Q: What does r²SCAN give for an Al–Al defect pair (AlHf–AlHf) in monoclinic hafnium(IV) oxide (lowest-energy structure taken separately for each charge) (remark: not checked against measurements)?
A: The lowest of the three principal elastic dipole components, charge -2, Fermi level pinned to the VBM (positive = lattice dilation) is -21.7 eV, the intermediate principal double-force moment of the defect (elastic dipole, positive = expansive), charge -2, Fermi level at the top of the valence band is -4.4 eV and the highest principal component of the elastic dipole tensor, P_max (charge state -2, Fermi level at the valence band maximum, positive for expansion of the host) is -1.5 eV.

Task: estimate the HSE result for the Ar interstitial (Ar_{i}) in alpha-beryllium monoxide (at the global minimum of its migration energy profile) (remark: a rival form or path lies close; not checked against measurements).
Answer: lowest principal value of the force dipole tensor at defect charge q = 0 (positive when it dilates the crystal) 24.1 eV, P_2 (q = 0), elastic dipole tensor eigenvalue with P_1 ≤ P_2 ≤ P_3 (positive for expansion) 24.1 eV and largest eigenvalue of the defect force-dipole tensor at charge 0 (positive when the defect expands the lattice) 48.3 eV

Q: What does HSE give for Sc on Al's site next to interstitial N in wurtzite AlN (space group P63mc) (in its lowest form at each charge) (remark: not checked against measurements)?
A: The lowest of the three principal elastic dipole components, charge -1, Fermi level pinned to the VBM (positive = lattice dilation) is 7.4 eV, the intermediate principal double-force moment of the defect (elastic dipole, positive = expansive), charge -1, Fermi level at the top of the valence band is 30.6 eV and the highest principal component of the elastic dipole tensor, P_max (charge state -1, Fermi level at the valence band maximum, positive for expansion of the host) is 31.3 eV.

Q: What does r²SCAN give for a C–Ga defect pair (CO–GaAl) in α-aluminum(III) oxide (space group #167) (lowest-energy structure taken separately for each charge) (remark: the supercell may bias an open shell's anisotropy; not checked against measurements)?
A: The lowest principal value of the force dipole tensor at defect charge q = 0 (positive when it dilates the crystal) is 9.8 eV, the P_2 (q = 0), elastic dipole tensor eigenvalue with P_1 ≤ P_2 ≤ P_3 (positive for expansion) is 9.9 eV and the largest eigenvalue of the defect force-dipole tensor at charge 0 (positive when the defect expands the lattice) is 19.2 eV.

Task: estimate the DD-r²SCAN result for a vacancy of Se next to interstitial H in zinc-blende ZnSe (space group F-43m) (in its lowest form at each charge) (remark: not checked against measurements).
Answer: lowest of the three principal elastic dipole components, charge +1, Fermi level pinned to the VBM (positive = lattice dilation) -4.3 eV, intermediate principal double-force moment of the defect (elastic dipole, positive = expansive), charge +1, Fermi level at the top of the valence band 2.4 eV and highest principal component of the elastic dipole tensor, P_max (charge state +1, Fermi level at the valence band maximum, positive for expansion of the host) 3.1 eV

Q: What does HSE give for a C–Na defect pair (C_{O}–Na_{i}) in low quartz (silicon(IV) oxide) (lowest-energy structure taken separately for each charge) (remark: not checked against measurements)?
A: The lowest of the three principal elastic dipole components, charge -1, Fermi level pinned to the VBM (positive = lattice dilation) is -0.1 eV, the intermediate principal double-force moment of the defect (elastic dipole, positive = expansive), charge -1, Fermi level at the top of the valence band is 5.5 eV and the highest principal component of the elastic dipole tensor, P_max (charge state -1, Fermi level at the valence band maximum, positive for expansion of the host) is 8.8 eV.

Task: estimate the r²SCAN result for a C–Cl defect pair (CSi–ClC) in 4H-carborundum (lowest-energy structure taken separately for each charge) (remark: not checked against measurements).
Answer: lowest of the three principal elastic dipole components, charge +2, Fermi level pinned to the VBM (positive = lattice dilation) -8.2 eV, intermediate principal double-force moment of the defect (elastic dipole, positive = expansive), charge +2, Fermi level at the top of the valence band 1.7 eV and highest principal component of the elastic dipole tensor, P_max (charge state +2, Fermi level at the valence band maximum, positive for expansion of the host) 17.3 eV

Task: estimate the HSE result for a Se–Ni defect pair (Se_{Si}–Ni_{i}) in elemental silicon (lowest-energy structure taken separately for each charge).
Answer: lowest of the three principal elastic dipole components, charge +1, Fermi level pinned to the VBM (positive = lattice dilation) 3.6 eV, intermediate principal double-force moment of the defect (elastic dipole, positive = expansive), charge +1, Fermi level at the top of the valence band 6.1 eV and highest principal component of the elastic dipole tensor, P_max (charge state +1, Fermi level at the valence band maximum, positive for expansion of the host) 8.8 eV

Q: What does HSE give for Zr on Sc's site next to Zr on Sc's site in cubic Sc2O3 (space group Ia-3) (in its lowest form at each charge) (remark: the supercell may bias an open shell's anisotropy; not checked against measurements)?
A: The lowest of the three principal elastic dipole components, charge -1, Fermi level pinned to the VBM (positive = lattice dilation) is 6.8 eV, the intermediate principal double-force moment of the defect (elastic dipole, positive = expansive), charge -1, Fermi level at the top of the valence band is 9.9 eV and the highest principal component of the elastic dipole tensor, P_max (charge state -1, Fermi level at the valence band maximum, positive for expansion of the host) is 12.1 eV.

Q: What does DD-r²SCAN give for a F–Hf defect pair (FO–HfGe) in α-quartz germanium(IV) oxide (lowest-energy structure taken separately for each charge) (remark: not checked against measurements)?
A: The lowest of the three principal elastic dipole components, charge +1, Fermi level pinned to the VBM (positive = lattice dilation) is -1.0 eV, the intermediate principal double-force moment of the defect (elastic dipole, positive = expansive), charge +1, Fermi level at the top of the valence band is 3.0 eV and the highest principal component of the elastic dipole tensor, P_max (charge state +1, Fermi level at the valence band maximum, positive for expansion of the host) is 6.7 eV.

Task: estimate the HSE result for a Mg–Ti defect pair (MgSi–TiSi) in β-trisilicon tetranitride (lowest-energy structure taken separately for each charge) (remark: not checked against measurements).
Answer: lowest principal value of the force dipole tensor at defect charge q = 0 (positive when it dilates the crystal) 9.3 eV, P_2 (q = 0), elastic dipole tensor eigenvalue with P_1 ≤ P_2 ≤ P_3 (positive for expansion) 19.7 eV and largest eigenvalue of the defect force-dipole tensor at charge 0 (positive when the defect expands the lattice) 33.6 eV

Task: estimate the DD-r²SCAN result for a B–Zn defect pair (BGa–ZnGa) in gallium mononitride (lowest-energy structure taken separately for each charge) (remark: not checked against measurements).
Answer: lowest of the three principal elastic dipole components, charge -1, Fermi level pinned to the VBM (positive = lattice dilation) -16.4 eV, intermediate principal double-force moment of the defect (elastic dipole, positive = expansive), charge -1, Fermi level at the top of the valence band -14.3 eV and highest principal component of the elastic dipole tensor, P_max (charge state -1, Fermi level at the valence band maximum, positive for expansion of the host) -12.7 eV

Q: What does DD-r²SCAN give for a S–vacancy defect pair (SAs–VGa) in gallium monoarsenide (lowest-energy structure taken separately for each charge)?
A: The lowest of the three principal elastic dipole components, charge -1, Fermi level pinned to the VBM (positive = lattice dilation) is -11.8 eV, the intermediate principal double-force moment of the defect (elastic dipole, positive = expansive), charge -1, Fermi level at the top of the valence band is -6.2 eV and the highest principal component of the elastic dipole tensor, P_max (charge state -1, Fermi level at the valence band maximum, positive for expansion of the host) is -3.4 eV.

Task: estimate the HSE result for a La–N defect pair (LaZr–NO) in monoclinic zirconium(IV) oxide (space group #14) (lowest-energy structure taken separately for each charge) (remark: the supercell may bias an open shell's anisotropy; not checked against measurements).
Answer: lowest of the three principal elastic dipole components, charge +3, Fermi level pinned to the VBM (positive = lattice dilation) 17.9 eV, intermediate principal double-force moment of the defect (elastic dipole, positive = expansive), charge +3, Fermi level at the top of the valence band 25.5 eV and highest principal component of the elastic dipole tensor, P_max (charge state +3, Fermi level at the valence band maximum, positive for expansion of the host) 32.7 eV

Task: estimate the r²SCAN result for an O–Si defect pair (OP–SiIn) in indium monophosphide (lowest-energy structure taken separately for each charge).
Answer: lowest principal value of the force dipole tensor at defect charge q = 0 (positive when it dilates the crystal) -19.8 eV, P_2 (q = 0), elastic dipole tensor eigenvalue with P_1 ≤ P_2 ≤ P_3 (positive for expansion) -17.8 eV and largest eigenvalue of the defect force-dipole tensor at charge 0 (positive when the defect expands the lattice) -5.7 eV

Q: What does r²SCAN give for a Mo–Zn defect pair (MoIn–ZnIn) in cubic diindium trioxide (lowest-energy structure taken separately for each charge) (remark: the supercell may bias an open shell's anisotropy; not checked against measurements)?
A: The lowest of the three principal elastic dipole components, charge +1, Fermi level pinned to the VBM (positive = lattice dilation) is -8.2 eV, the intermediate principal double-force moment of the defect (elastic dipole, positive = expansive), charge +1, Fermi level at the top of the valence band is -6.3 eV and the highest principal component of the elastic dipole tensor, P_max (charge state +1, Fermi level at the valence band maximum, positive for expansion of the host) is -5.2 eV.

Q: What does DD-r²SCAN give for a Hf–Sr defect pair (HfLa–SrLa) in hexagonal lanthanum sesquioxide (lowest-energy structure taken separately for each charge) (remark: not checked against measurements)?
A: The lowest principal value of the force dipole tensor at defect charge q = 0 (positive when it dilates the crystal) is -6.5 eV, the P_2 (q = 0), elastic dipole tensor eigenvalue with P_1 ≤ P_2 ≤ P_3 (positive for expansion) is -5.1 eV and the largest eigenvalue of the defect force-dipole tensor at charge 0 (positive when the defect expands the lattice) is 1.8 eV.

Task: estimate the HSE result for N on Ge's site next to Sn on Ge's site in diamond-cubic Ge (space group Fd-3m) (in its lowest form at each charge).
Answer: lowest of the three principal elastic dipole components, charge -1, Fermi level pinned to the VBM (positive = lattice dilation) -10.9 eV, intermediate principal double-force moment of the defect (elastic dipole, positive = expansive), charge -1, Fermi level at the top of the valence band -10.2 eV and highest principal component of the elastic dipole tensor, P_max (charge state -1, Fermi level at the valence band maximum, positive for expansion of the host) 7.6 eV

Task: estimate the DD-r²SCAN result for a Ti–H defect pair (Ti_{Hf}–H_{i}) in zircon-type hafnium(IV) silicate (lowest-energy structure taken separately for each charge) (remark: not checked against measurements).
Answer: lowest of the three principal elastic dipole components, charge +1, Fermi level pinned to the VBM (positive = lattice dilation) -11.1 eV, intermediate principal double-force moment of the defect (elastic dipole, positive = expansive), charge +1, Fermi level at the top of the valence band -6.4 eV and highest principal component of the elastic dipole tensor, P_max (charge state +1, Fermi level at the valence band maximum, positive for expansion of the host) -2.5 eV